According to PBEsol, BaO₆BrCl [Cc] (+2.4% (010) biaxial strain, out-of-plane dimension fixed) (remark: doubtful) has a mean electron mass of 1.95 electron masses.
At the mBJ level, Pb₂B₂O₅ [P1̄] shows a mean electron mass of 0.82 electron masses.
At the GLLB-SC level, HfPtS4 [P2/m] shows a mean electron mass of 0.44 electron masses.
At the PBE level, CsPbBrCl₂ perovskite [P4/mmm] (uniaxial [001] strain of +2.25%) shows a mean electron mass of 0.24 electron masses.
According to LDA, Cs₂Al₂SO₃ [R3̄m] (+1.5% (0001) biaxial strain, out-of-plane dimension fixed) has a mean electron mass of 0.33 electron masses.
At the PBEsol level, AlN [F4̄3m] shows a mean electron mass of 0.37 electron masses.
According to LDA, LaYO3 [Cm] (+2% biaxial strain in the (001) plane, other dimensions held) has a mean electron mass of 1.11 electron masses.
At the PBEsol level, ordered W₀.₅Mo₀.₅O₃ [P2₁] (uniaxial [100] strain of +1.5%) (remark: doubtful: the cells may differ in a second way, such as a distortion that only some of them made, so their differences needn't come from the stated change) shows a mean electron mass of 0.43 electron masses.
According to PBE, AlSb (+2.4% equibiaxial strain in (111)) has a mean electron mass of 0.16 electron masses. As measured, unstrained AlSb (F-43m) has an electron mass of 0.3 m_e (optical).
At the WC level, ordered Sc₀.₅In₀.₅N [P4/mmm] shows a mean electron mass of 0.10 electron masses.
At the PBEsol level, BaSnZr₂O₆ [I4̄2m] (remark: doubtful) shows a mean electron mass of 0.51 electron masses.
According to PBEsol, SrPbTi₂O₆ [P4mm] (remark: doubtful) has a mean electron mass of 0.64 electron masses.
According to PBE, beta-LiGaO₂ (+1% equibiaxial strain in (010)) has a mean electron mass of 0.40 electron masses.
According to PBE, Li₂Co₃NbO₈ [R3̄m] (under uniaxial strain of -3% in the [11̄00] direction, other dimensions fixed) has a mean electron mass of 1.21 electron masses.
According to optB88-vdW, ordered ScTa₀.₅Nb₀.₅O₄ [P2] has a mean electron mass of 1.99 electron masses.
According to GLLB-SC, a two-dimensional (2D) nanosheet of Hf₃S₄Se₂ (under an in-plane biaxial strain of -1.5%) (remark: doubtful) has a mean electron mass of 0.41 electron masses.